{"formula": "bare molybdenum(110)", "case": "reaction Mo(MeCp)(CO)2(NO) → Mo(MeCp)(CO)2(NO)* (between the inhibitors; Mo(MeCp)(CO)2(NO) = dicarbonyl(methylcyclopentadienyl)(nitrosyl)molybdenum) at a full inhibitor layer of butanethiol (bound by BuSH → C4H9S* + ½ H2; 5.9 per nm²), less one molecule per cell,, 1.54 nm² cell", "xc": "optB88-vdW//r2SCAN+rVV10", "remark": "not checked against measurements; other bonds change too; the inhibitors move aside, over an unknown barrier", "reaction energy before product desorption, relative to the separated reactants [eV]": -1.54}
{"formula": "reaction of adsorbed H2 with adsorbed F to form adsorbed HF and adsorbed H on ruthenium (0001)", "xc": "rev-vdW-DF2", "remark": "not checked against measurements", "ΔrE for separately adsorbed species [eV]": 0.08}
{"formula": "methylated a-SiO2 (SiOCH model) with 2.8 Si-CH3 and 1.4 OH per nm²", "case": "reaction imidazole → N2C3H3* + H* (by N-H scission, opening one of the surface's Si-O bonds), 1.45 nm² cell", "xc": "r2SCAN+rVV10", "remark": "not checked against measurements; one patch of a glass that a learned potential made; the slab may have a lower form", "reaction energy before product desorption, relative to the separated reactants [eV]": 0.91}